PBE0-D3(BJ) predicts that the gas-phase reaction IrBr3 + NH3 → IrBr2(NH2) + HBr (remark: not checked against measurements; a ground state's spin is unsure; the products need a change of spin; the barrier from the reactants' complex may be much higher) has an apparent enthalpy barrier of the single step at 298 K, relative to infinitely separated reactants of 23.6 kJ mol⁻¹ and a ΔS^‡ of the elementary step at 298 K and 1 bar, vs. separated reactants of -145 J/(mol K).
PBE0-D3(BJ) gives the gas-phase reaction SiCl3(OiPr) → SiCl3(OH) + propene (remark: not checked against measurements) a one-step activation enthalpy at 298 K of 215.7 kJ mol⁻¹ and a single-step entropy of activation, ΔS‡, at 298 K and 1 bar of 11 J/(mol K).
optB88-vdW//PBE0-D3(BJ) predicts that the gas-phase reaction Al(CH3CH(CH2)CH3)3 → Al(CH3CH(CH2)CH3)2(CH3) + CH3CHCH2 (remark: the same calculation in ωB97M-V missed its lab check on main-group barriers) has a ΔH‡(298 K), single step of 129.1 kJ mol⁻¹.
PBE0-D3(BJ)//ωB97X-D3(BJ) predicts that the gas-phase ligand exchange Cu(acac)2 + SiH3N(CH3)2 → Cu(N(CH3)2)(acac) + SiH3OC(CH3)(CHC(CH3)(O)) (acac: acetylacetonate) (remark: not checked against measurements; the saddle lies below the separated products) has a Δ‡H at 298 K (doublet PES, referenced to separated reactants) of 72.8 kJ mol⁻¹.
ωB97M-V//ωB97X-D3(BJ) predicts that the gas-phase ligand-exchange reaction AlF3 + SiH2I2 → AlF2I + SiH2FI (remark: not checked against measurements) has an enthalpy of activation at 298 K (singlet pathway, from separated reactants) of -9.3 kJ mol⁻¹.
ωB97M(2)//PBE0-D3(BJ) predicts that the gas-phase reaction Sn(tBu)(NMe2)3 + NH3 → Sn(tBu)(NH2)(NMe2)2 + HNMe2 (remark: not checked against measurements; the barrier from the reactants' complex may be much higher) has an apparent enthalpy barrier of the single step at 298 K, relative to infinitely separated reactants of 45.0 kJ mol⁻¹.
r²SCAN-D4//ωB97X-D3(BJ) predicts that gas-phase abstraction from SiH2(CH3)2 by OH to form SiH(CH3)2 and H2O (remark: the same calculation in ωB97M-V missed its lab check on activation energies) has a Δ‡H at 298 K (doublet PES, referenced to separated reactants) of -10.1 kJ mol⁻¹.
r²SCAN-D4//PBE0-D3(BJ) predicts that the gas-phase reaction SiH3Me + H2O → SiH2Me(OH) + H2 (remark: not checked against measurements; the barrier from the reactants' complex may be much higher) has an apparent enthalpy barrier of the single step at 298 K, relative to infinitely separated reactants of 134.2 kJ mol⁻¹.
rev-vdW-DF2//PBE0-D3(BJ) predicts that the gas-phase reaction Al(CH3CH(CH2)CH3)2Cl → Al(CH3CH(CH2)CH3)(CH3)Cl + CH3CHCH2 (remark: the same calculation in ωB97M-V missed its lab check on main-group barriers) has a ΔH‡(298 K), single step of 129.4 kJ mol⁻¹.
PW6B95-D3(BJ)//ωB97X-D3(BJ) predicts that the gas-phase protolysis Ni(CH2CHCH2)Cp + HI → NiCpI + CH3CHCH2 (remark: the same calculation in ωB97M-V missed its lab check on activation energies) has an enthalpy of activation at 298 K (singlet pathway, from separated reactants) of 46.3 kJ mol⁻¹.
r²SCAN-D4//ωB97X-D3(BJ) predicts that the gas-phase ligand exchange Zn(CH3)2 + SiH2Cl2 → Zn(CH3)Cl + SiH2ClCH3 (remark: not checked against measurements) has an enthalpy of activation at 298 K (singlet pathway, from separated reactants) of 87.2 kJ mol⁻¹.
ωB97M(2)//PBE0-D3(BJ) gives the gas-phase reaction InMe2(NEtMe) → InHMe2 + MeN=CHMe (remark: not checked against measurements) a one-step activation enthalpy at 298 K of 133.4 kJ mol⁻¹.
PBE0-D3(BJ)//ωB97X-D3(BJ) gives the gas-phase reaction Ru(cyclo[CHCHCHCHN])(EtCp) + Si(OH)(NH2)3 → Ru(cyclo[CHCHCHCHN])(OSi(NH2)3) + EtCpH (second reactant: a molecular model of a silanol on nitride; surface modeled: silicon nitride; EtCpH: 1-ethylcyclopentadiene) (remark: not checked against measurements; the saddle lies below the separated products; another of the model's groups binds in the highest saddle, which may lie too low; part of the path wasn't followed, so the barrier may be higher) an enthalpy of activation at 298 K (singlet pathway, from separated reactants) of 153.8 kJ mol⁻¹.
PBE0-D3(BJ) predicts that the gas-phase reaction SnMe3(NHEt) → SnHMe3 + HN=CHMe (remark: not checked against measurements) has a one-step activation enthalpy at 298 K of 233.3 kJ mol⁻¹ and a single-step entropy of activation, ΔS‡, at 298 K and 1 bar of -15 J/(mol K).
r²SCAN-D4//PBE0-D3(BJ) predicts that the gas-phase reaction CHF3 → CF2 + HF (remark: the same calculation in ωB97M-V missed its lab check on main-group barriers) has a ΔH‡(298 K), single step of 277.9 kJ mol⁻¹.
ωB97M-V//PBE0-D3(BJ) gives the gas-phase reaction GaH2(nPr) → GaH + C3H8 (remark: not checked against measurements) a one-step activation enthalpy at 298 K of 236.7 kJ mol⁻¹, a Gibbs free energy of activation at 298 K and 1 bar (one step) of 240 kJ mol⁻¹, a Gibbs free energy of activation at 500 K and 1 bar (one step) of 242 kJ mol⁻¹ and a Gibbs free energy of activation at 700 K and 1 bar (one step) of 243 kJ mol⁻¹.
PW6B95-D3(BJ)//ωB97X-D3(BJ) predicts that the gas-phase reaction Rh(CH2CHCH2)(CO)2 + HCl → RhCl(CO)2 + CH3CHCH2 (remark: the same calculation in ωB97M-V missed its lab check on activation energies; a lower saddle may exist) has an enthalpy of activation at 298 K (singlet pathway, from separated reactants) of 68.4 kJ mol⁻¹.
r²SCAN-D4//ωB97X-D3(BJ) predicts that the gas-phase ligand exchange Pt(CH3)3Cp + SiH2Cl2 → Pt(CH3)2CpCl + SiH2ClCH3 (remark: not checked against measurements; part of the path wasn't followed, so the barrier may be higher) has an enthalpy of activation at 298 K (singlet pathway, from separated reactants) of 162.6 kJ mol⁻¹.
r²SCAN-D4//PBE0-D3(BJ) gives the gas-phase reaction SiH3N(CH3)2 → SiHN(CH3)2 + H2 (remark: the same calculation in ωB97M-V missed its lab check on main-group barriers) a ΔH‡(298 K), single step of 237.1 kJ mol⁻¹.
PBE0-D3(BJ)//ωB97X-D3(BJ) gives the gas-phase oxidative addition WCp2 + SiH2Cl2 → WH(SiHCl2)Cp2 (remark: the same calculation in ωB97M-V missed its lab check on activation energies; spin-contaminated; strong spin-orbit coupling is left out) an enthalpy of activation at 298 K (singlet pathway, from separated reactants) of 8.0 kJ mol⁻¹.
PW6B95-D3(BJ)//ωB97X-D3(BJ) gives the gas-phase protolysis RuCp2 + CH3OH → Ru(CH3O)Cp + CpH (remark: the same calculation in ωB97M-V missed its lab check on activation energies; the saddle lies below the separated products) an enthalpy of activation at 298 K (singlet pathway, from separated reactants) of 203.2 kJ mol⁻¹.
CCSD(T)//PBE0-D3(BJ) predicts that the gas-phase reaction ZnCl(OtBu) → ZnCl(OH) + Me2C=CH2 (remark: not checked against measurements) has a one-step activation enthalpy at 298 K of 249.9 kJ mol⁻¹.
PW6B95-D3(BJ)//ωB97X-D3(BJ) gives the gas-phase oxidative-addition pathway from MoBr4 + NH3 to MoH(NH2)Br4 (remark: the same calculation in ωB97M-V missed its lab check on activation energies) an enthalpy of activation at 298 K (singlet pathway, from separated reactants) of 159.3 kJ mol⁻¹.
ωB97M(2)//PBE0-D3(BJ) predicts that the gas-phase reaction Sn(OiPr)4 + H2S → Sn(OiPr)3(SH) + iPrOH (remark: not checked against measurements; the barrier from the reactants' complex may be much higher) has an apparent enthalpy barrier of the single step at 298 K, relative to infinitely separated reactants of 5.7 kJ mol⁻¹.